Computed values

clean Mo(110) compared with amorphous SiO2 with an OH density of 4.1 nm⁻², initial uptake of Mo(CO)6 after the inhibitor acetylacetone (enol) (100 Pa; a full layer wherever it stays), P_prec = 10 Pa | transition-state theory on r2SCAN+rVV10 (no better than guessing on published processes) (remark: this method missed its lab check on sticking probabilities; first steps on ideal surfaces, not a film's selectivity; one patch of a glass that a learned potential made; the limits are for a further step that takes 1 s or no time; the slab has a lower form; this approach missed its lab check on selectivity; uptake on Mo(110) is rough) | lower limit of log10 of the uptake-rate ratio Mo(110)/SiO2 at 150 °C: -15.9 | lower limit of log10 of the uptake-rate ratio Mo(110)/SiO2 at 250 °C: -15.7 | lower limit of log10 of the uptake-rate ratio Mo(110)/SiO2 at 350 °C: -13.8 | upper estimate of log10 of the uptake rate on Mo(110) relative to SiO2 at 150 °C: -7.8 | upper estimate of log10 of the uptake rate on Mo(110) relative to SiO2 at 250 °C: -6.9 | upper estimate of log10 of the uptake rate on Mo(110) relative to SiO2 at 350 °C: -6.3